## monoclinic ZrO<sub>2</sub>, Si substitutional on Zr next to a Cl substitutional on O, charge 0, spin 1/2, on the O site with 3 Zr at a mean 2.09 Å, about C1 symmetry, nucleus: O with 4 Zr at 2.14 to 2.30 Å, 3.83 Å from the atom with the most spin
HSE06 results
remark: this charge is never the stable one
isotropic ¹⁷O hyperfine constant A<sub>iso</sub>: -0.86 MHz
anisotropic part b of the ¹⁷O hyperfine interaction (A∥ = a<sub>iso</sub> + 2b): -3.07 MHz
nuclear quadrupole coupling constant of ¹⁷O: -0.65 MHz
electric field gradient asymmetry parameter: 0.29
atomic spin population (Voronoi partitioning): 0.031 electrons
integrated p spin density inside the atomic PAW sphere: 0.010 electrons

## monoclinic HfO<sub>2</sub>, interstitial H next to an Y substitutional on Hf, charge -1, spin 1/2, about C1 symmetry, nucleus: O with 4 Hf at 2.12 to 2.29 Å, 2.13 Å from the atom with the most spin
r²SCAN on HSE06 geometries results
remark: this charge is never the stable one; in a test radical the isotropic part was over 25% off the all-electron value
isotropic ¹⁷O hyperfine constant A<sub>iso</sub>: -8.07 MHz
anisotropic part b of the ¹⁷O hyperfine interaction (A∥ = a<sub>iso</sub> + 2b): -6.82 MHz

## beta-Ga<sub>2</sub>O<sub>3</sub> (space group C2/m, monoclinic), interstitial H next to a Ti substitutional on Ga, charge +1, spin 1/2, on the Ga site with 6 O at a mean 2.00 Å, about C1 symmetry, nucleus: O with 2 Ga at 1.83 to 1.93 Å and 1 Ti at 1.99 Å, 1.99 Å from the atom with the most spin
PBEsol on HSE06 geometries results
isotropic ¹⁷O hyperfine constant A<sub>iso</sub>: 1.98 MHz
anisotropic part b of the ¹⁷O hyperfine interaction (A∥ = a<sub>iso</sub> + 2b): -2.42 MHz
nuclear quadrupole coupling constant of ¹⁷O: -3.63 MHz
atomic spin population (Voronoi partitioning): 0.018 electrons

## cubic Y2O3 (space group Ia-3), Ca on Y's site next to F on O's site, charge -1, spin 1/2, on the Y site with 6 O at a mean 2.28 Å, about C1 symmetry, nucleus: O with 4 Y at 2.21 to 2.30 Å, 4.55 Å from the atom with the most spin
r²SCAN on HSE06 geometries results
remark: in a test radical the isotropic part was over 25% off the all-electron value
isotropic ¹⁷O hyperfine constant A<sub>iso</sub>: -17.8 MHz
anisotropic part b of the ¹⁷O hyperfine interaction (A∥ = a<sub>iso</sub> + 2b): -3.91 MHz

## HfSiO4 (space group I41/amd), Mn on Hf's site, charge +1, spin 2, about Cs symmetry, nucleus: O with 1 Si at 1.66 Å and 1 Hf at 2.16 Å, 2.92 Å from the atom with the most spin
r²SCAN on HSE06 geometries results
remark: the ground state is unsure; in a test radical the isotropic part was over 25% off the all-electron value
isotropic ¹⁷O hyperfine constant A<sub>iso</sub>: -19.8 MHz
anisotropic part b of the ¹⁷O hyperfine interaction (A∥ = a<sub>iso</sub> + 2b): -24.3 MHz

## α-Al2O3 (space group R-3c), Rh on Al's site, charge -3, spin 1/2, about C1 symmetry, nucleus: O with 3 Al at 1.77 to 1.87 Å and 1 Rh at 2.06 Å, 2.06 Å from the atom with the most spin
DD-PBE0 on HSE06 geometries results
remark: this charge is never the stable one
isotropic ¹⁷O hyperfine constant A<sub>iso</sub>: -2.71 MHz
anisotropic part b of the ¹⁷O hyperfine interaction (A∥ = a<sub>iso</sub> + 2b): -4.19 MHz
nuclear quadrupole coupling constant of ¹⁷O: -1.76 MHz
atomic spin population (Voronoi partitioning): 0.025 electrons

## HfZrO4 (space group Pc), Ti on Hf's site next to interstitial H, polar orthorhombic phase, Hf and Zr in alternate (001) planes, charge -3, spin 1, about C1 symmetry, nucleus: O with 1 Hf at 2.00 Å, 1 Zr at 2.08 Å and 1 Ti at 2.22 Å, 2.22 Å from the atom with the most spin
r²SCAN on HSE06 geometries results
remark: in a test radical the isotropic part was over 25% off the all-electron value
isotropic ¹⁷O hyperfine constant A<sub>iso</sub>: -0.69 MHz
anisotropic part b of the ¹⁷O hyperfine interaction (A∥ = a<sub>iso</sub> + 2b): -0.70 MHz

## MgO (space group Fm-3m), N on O's site next to Na on Mg's site, charge +1, spin 1/2, about Cs symmetry, nucleus: O with 6 Mg at 2.09 to 2.15 Å, 2.71 Å from the atom with the most spin, mean of 2 alike
PBEsol on HSE06 geometries results
remark: this charge is never the stable one
isotropic ¹⁷O hyperfine constant A<sub>iso</sub>: -2.65 MHz
anisotropic part b of the ¹⁷O hyperfine interaction (A∥ = a<sub>iso</sub> + 2b): -5.98 MHz
atomic spin population (Voronoi partitioning): 0.036 electrons

## hexagonal La<sub>2</sub>O<sub>3</sub> (space group P-3m1, trigonal), Sb substitutional on La, charge -1, spin 1/2, about Cs symmetry, nucleus: O with 5 La at 2.43 to 2.82 Å, 2.8 Å from the atom with the most spin
DD-PBE0 on HSE06 geometries results
remark: this charge is never the stable one
isotropic ¹⁷O hyperfine constant A<sub>iso</sub>: -20.2 MHz
anisotropic part b of the ¹⁷O hyperfine interaction (A∥ = a<sub>iso</sub> + 2b): -7.37 MHz
atomic spin population (Voronoi partitioning): 0.064 electrons

## rutile GeO<sub>2</sub> (space group P4<sub>2</sub>/mnm, tetragonal), O vacancy next to a Ga substitutional on Ge, charge 0, spin 1/2, about Cs symmetry, nucleus: O with 3 Ge at 1.86 to 1.91 Å, 1.91 Å from the atom with the most spin
HSE06 results
remark: this charge is never the stable one
isotropic ¹⁷O hyperfine constant A<sub>iso</sub>: -52.7 MHz
anisotropic part b of the ¹⁷O hyperfine interaction (A∥ = a<sub>iso</sub> + 2b): -7.88 MHz
nuclear quadrupole coupling constant of ¹⁷O: 8.04 MHz
electric field gradient asymmetry parameter: 0.12
atomic spin population (Voronoi partitioning): 0.051 electrons
spin-up minus spin-down s occupation in the atom's PAW sphere: 0.006 electrons

## bixbyite In2O3 (space group Ia-3), Os on In's site, charge +3, spin 1, on the In site with 6 O at a mean 2.19 Å, about C2 symmetry, nucleus: O with 1 Os at 1.87 Å and 3 In at 2.34 to 2.43 Å, 1.87 Å from the atom with the most spin, mean of 2 alike
DD-PBE0 on HSE06 geometries results
isotropic ¹⁷O hyperfine constant A<sub>iso</sub>: -6.53 MHz
anisotropic part b of the ¹⁷O hyperfine interaction (A∥ = a<sub>iso</sub> + 2b): 6.09 MHz
nuclear quadrupole coupling constant of ¹⁷O: 3.91 MHz
atomic spin population (Voronoi partitioning): 0.141 electrons

## anatase (TiO<sub>2</sub>), Y substitutional on Ti next to a F substitutional on O, charge +1, spin 1/2, about C2v symmetry, nucleus: O with 3 Ti at 1.92 to 1.99 Å, 2.69 Å from the atom with the most spin, mean of 4 alike
PBEsol on HSE06 geometries results
remark: a lower, rearranged state exists
isotropic ¹⁷O hyperfine constant A<sub>iso</sub>: -7.63 MHz
anisotropic part b of the ¹⁷O hyperfine interaction (A∥ = a<sub>iso</sub> + 2b): -10.0 MHz
atomic spin population (Voronoi partitioning): 0.063 electrons

## α-quartz SiO2 (space group P3221), As on Si's site next to Zr on Si's site, charge 0, spin 1/2, about C1 symmetry, nucleus: O with 1 Si at 1.63 Å and 1 As at 1.75 Å, 1.75 Å from the atom with the most spin
PBEsol on HSE06 geometries results
remark: this charge is never the stable one
isotropic ¹⁷O hyperfine constant A<sub>iso</sub>: -40.4 MHz
anisotropic part b of the ¹⁷O hyperfine interaction (A∥ = a<sub>iso</sub> + 2b): -9.95 MHz
nuclear quadrupole coupling constant of ¹⁷O: -6.96 MHz
atomic spin population (Voronoi partitioning): 0.059 electrons

## wurtzite ZnO (space group P6<sub>3</sub>mc, hexagonal), In substitutional on Zn next to an Ag substitutional on Zn, charge +1, spin 1/2, about C1 symmetry, nucleus: O with 3 Zn at 1.93 to 1.99 Å and 1 Ag at 2.07 Å, 2.07 Å from the atom with the most spin
r²SCAN on HSE06 geometries results
remark: in a test radical the isotropic part was over 25% off the all-electron value
isotropic ¹⁷O hyperfine constant A<sub>iso</sub>: -26.2 MHz
anisotropic part b of the ¹⁷O hyperfine interaction (A∥ = a<sub>iso</sub> + 2b): -23.9 MHz